compound & space group & case & functional & remark & formation energy E$_f$ [eV] \\
\hline
MnTe2S6 & C2/m & neutral Te vacancy, 27-atom cell, from the pure elements & PET-OMat-S (machine-learned potential) & doubtful: it includes the strain energy of another functional's geometry & 1.73 \\
Sc3Ru2Ni & P4/mmm & neutral H interstitial, 24-atom cell, from the pure elements & DFT (r2SCAN) & - & -0.67 \\
FrRb$_3$Te$_2$ & #115 & neutral Te vacancy, 24-atom supercell, referenced to the pure elements & DFT-LDA & doubtful: it includes the strain energy of another functional's geometry & 3.26 \\
Sc$_4$PdNi$_2$Cu & #166 & neutral Cu-on-Sc antisite defect (next to 3 Cu, 4 Ni and 1 Pd), 32-atom supercell, referenced to the pure elements & r²SCAN+SOC & - & 1.32 \\
NiMnCaP₂ & I4̄m2, No. 119 & neutral P vacancy defect (VP), 25-atom cell, chemical potentials of the pure elements & DFT (r2SCAN) & doubtful: it relaxed to a cell whose proportions differ from the given one's by over 8% & 1.17 \\
Cd$_3$Sn$_3$WO$_{12}$ & #146 & neutral O vacancy (site 1 of 4), 38-atom supercell, referenced to the pure elements & DFT (PBEsol) & - & 2.65 \\
AuAg$_{12}$In$_2$Sn & #99 & neutral interstitial Au, 32-atom supercell, referenced to the pure elements & N12 & doubtful: it includes the strain energy of another functional's geometry & 2.40 \\
Ga$_2$O$_3$ & #160 & neutral O vacancy (site 2 of 3), supercell size: 35 atoms, chemical potential limit: Ga-rich & DFT (PBEsol) & - & 0.34 \\
Nb$_4$Cr$_4$CN$_3$ & #38 & neutral Cr-on-Nb antisite defect (next to 5 N), 24-atom supercell, referenced to the pure elements & DFT (r2SCAN) & doubtful: the cells may be in different spin or electronic states, so their differences needn't come from the stated change & 0.69 \\
HfTaSSe$_3$ & #156 & neutral Hf vacancy, 24-atom supercell, referenced to the pure elements & r²SCAN+D3(BJ) & - & 7.30 \\
BaSr$_3$Zr$_4$O$_{12}$ & #6 & neutral Sr vacancy (site 1 of 3), 40-atom supercell, referenced to the pure elements & r²SCAN+rVV10 & - & 9.78 \\
GeSi2 & P2/m & neutral Si vacancy (next to 2 Ge and 2 Si), 48-atom cell, Ge-rich & hybrid DFT (HSE06) & doubtful: it includes the strain energy of another functional's geometry & 3.76 \\
Mn4Co8GaSi3 & R-3m & neutral Co vacancy (site 4 of 4), 48-atom cell, from the pure elements & MACE-MPA-0 (machine-learned potential) & - & 0.99 \\
Ca$_2$AgGa$_6$Sn & #115 & neutral Sn-on-Ca antisite defect, 30-atom supercell, referenced to the pure elements & DFT (r2SCAN) & - & 2.90 \\
NbCo$_5$ & #216 & neutral interstitial B atom, supercell size: 24 atoms, chemical potential limit: Nb-rich & PET-OMat-S (machine-learned potential) & - & 0.03 \\
Al7P3As4 & P1 & neutral H interstitial, 28-atom cell, from the pure elements & DFT (r2SCAN) & - & 2.02 \\